At the PBEsol level, La2PdNiSn2 (P-6m2) shows a min. optical phonon freq. at Γ (imag. as negative) of 28.09 cm-1.
According to r2SCAN, Ti8AgPdZn2 (I4/mmm) (-1% uniaxial strain along [001]) has a mean lateral strain ε_lat of 0.422 %.